Compound, Space group, System, Theory, Remark, Result
gaseous ZrClBr2, -, name: dibromochlorozirconium, PBE0-D3(BJ)//ωB97X-D3(BJ), not checked against measurements, adiabatic IP 7.68 eV; vertical EA 1.25 eV
Hf(NEt2)4 adsorbed on bare Ru(0001), -, "coverage 0.63 × 10¹⁴ cm⁻², molecular state", r²SCAN+rVV10, -, "min. d(Hf–Ru), adsorbate Hf to surface Ru 2.84 Å; min. d(N–Ru), adsorbate N to surface Ru 2.26 Å; min. d(H–Ru), adsorbate H to surface Ru 1.99 Å; largest change in d(Hf–N) from the free to the adsorbed molecule 0.142 Å; largest change in d(C–N) from the free to the adsorbed molecule 0.050 Å; largest change in d(C–H) from the free to the adsorbed molecule 0.036 Å"
polar orthorhombic (Pca21) Hf0.5Zr0.5O2 with Er on 6.25% of the cation sites and compensating vacancies on 1.56% of the O sites, -, "stress-free, one quasi-random Hf15Zr15Er2O63 cell", HSE06 on r²SCAN+rVV10 geometries, not checked against measurements; 4f levels left out, theoretical band gap (counting any defect levels) 4.89 eV
"loss of one Cl atom from adsorbed MoOCl4 to the Mo(110) surface, leaving MoOCl3* and Cl*, at a CH3 precoverage of 7.1 per nm²", -, surface cell area 1.12 nm², rev-vdW-DF2, "this method missed its lab check on clean surfaces' barriers; the barrier may be too high, as the path starts above the reactants' lowest state; the layer rearranges into a higher form than its reference, and a lower one may exist", ETS relative to the gas-phase reactant -2.24 eV
clean (0001) facet of Co, -, "reaction MoOCl4 → MoCl4* + O*, 0.84 nm² supercell", r²SCAN+rVV10, other bonds change too, dTS(Mo–O) of the bond cleaved in the reaction 2.85 Å; lower limit on the imaginary-mode wavenumber at the TS 66 cm^-1
"ZrO2 with the monoclinic P21/c structure, La acceptors on 6.25% of the cation sublattice, O-site vacancies (1.56%) providing charge compensation", -, "0% biaxial strain relative to the polar phase's (001) plane, lowest-energy orientation for this phase, one Zr30La2O63 SQS cell", LDA, not checked against measurements, shortest pseudocubic lattice parameter 5.041 Å; middle pseudocubic lattice parameter 5.239 Å; maximum pseudocubic lattice parameter 5.246 Å
aqueous [Pd(C6H5N3)(H2O)3]²⁺, -, "square planar, singlet, ligand bound by 1 ring N, protonated at ring N; ligand, in any protonation state: benzotriazole", B3LYP-D4/C-PCM with no outer waters, -, max. harmonic vib. freq. 3771 cm^-1
gas-phase dissociative ionization e⁻ + SbCl2(NMe2) → SbCl(NMe2)⁺ + Cl + 2 e⁻, -, -, CCSD(T)//ωB97X-D3(BJ), not checked against measurements, "Eth (thermochemical, 0 K) 10.23 eV"
rutile TiO2 with 1 Ti replaced by In and 1 interstitial hydrogen in a supercell of 8 formula units, -, "lowest in energy of the configurations sampled, zero-stress P1 structure, undistorted rutile axes a ≤ b, monodomain at 0 K with strain held fixed", r²SCAN+rVV10 with PBEsol's Born charges and ε∞, this method missed its lab check; undoped rutile TiO2 comes out much too soft, average static permittivity ⟨εs⟩ 81.2; total (electronic + ionic) dielectric constant along a 88.0; εb(0) 80.4; static permittivity parallel to the c axis 75.1
monoclinic C5Nb6, C2/m, "r²SCAN geometry, c < a < b setting", LAK, -, average carrier speed at the Fermi level 4.73 ×10⁵ m/s
(100) surface of Si0.5Ge0.5 in the 2×1 reconstruction with one Cl at each end of every dimer, -, "etch step (*Ge)(*Si)GeCl2 + Cl2(g) → (*Si)GeCl3 + *GeCl (Cl2 breaking the Ge-Ge back bond; once the site has reacted with 1 Cl2), at the Ge that starts bonded to Cl at 2.18, Cl at 2.27, Si at 2.44 and Ge at 2.52 Å, whose 2.52 Å bond breaks, 1.22 nm² cell", transition-state theory on rev-vdW-DF2//r²SCAN+rVV10, r2SCAN+rVV10 missed its lab check on barriers; a lower path may exist; includes the strain of a crowded layer; one random arrangement of the alloy, log₁₀ of the barrier-crossing rate (s⁻¹ per free site) from the gas phase at 25 °C and 1 Torr -3.0; log₁₀ of the barrier-crossing rate (s⁻¹ per free site) from the gas phase at 250 °C and 1 Torr -0.6; log₁₀ of the barrier-crossing rate (s⁻¹ per free site) from the gas phase at 600 °C and 1 Torr 0.8
reaction Al(CH3)(Cp)* → Al(CH3)* + (Cp)* on Al-terminated γ-TiAl(110), -, -, harmonic transition-state theory on rev-vdW-DF2, this method missed its lab check on barriers, "base-10 logarithm of the forward reaction rate constant in s⁻¹ at 200 °C 9.9; base-10 logarithm of the forward reaction rate constant in s⁻¹ at 300 °C 10.5; base-10 logarithm of the forward reaction rate constant in s⁻¹ at 400 °C 10.8; 300 °C reverse rate constant per site at unit coverages, log10(k/s⁻¹) 7.2"
the Σ25 (430)[001] symmetric tilt grain boundary in fcc Au, -, -, PBEsol with spin–orbit coupling + Landauer transport, the same calculation in r2SCAN missed its lab check; may depend on the cell's size, area-normalized resistance 0.145 fΩ m²; electron reflection coefficient R (mean) 11.5 %; Landauer conductance per unit area 0.7925 ×10¹⁵ S/m²
"lutetium-doped AlN, hexagonal BN-like polymorph with planarity enforced, 16.7% cation-site doping", -, "in-plane lattice fixed to that of wurtzite (0001) at 0% biaxial strain, one Al40Lu8N48 special quasirandom structure", LDA, not checked against measurements, cell parameter a 3.189 Å; unit-cell parameter c 4.492 Å
the gas-phase ion-pair formation e⁻ + WBr2 → WBr⁺ + Br⁻ + e⁻, -, -, r²SCAN-D4//ωB97X-D3(BJ), not checked against measurements, "Eth (thermochemical, 0 K) 8.47 eV"
one He atom on free-standing monolayer 1H-MoS2 with two neighbouring S vacancies in the upper face, -, at the maximum of the minimum-energy path through the sheet, r²SCAN+rVV10, -, height above the sheet's mid-plane -0.88 Å; distance to the centre of the defect measured parallel to the sheet 0.64 Å; net atomic charge of He from Bader analysis -0.10 e; distance d(He–Mo) from the guest He to the sheet's closest Mo 1.74 Å; pore dilation (average lateral displacement of the closest sheet atoms away from the guest species) 0.12 Å; maximal single-atom displacement in the host sheet 0.29 Å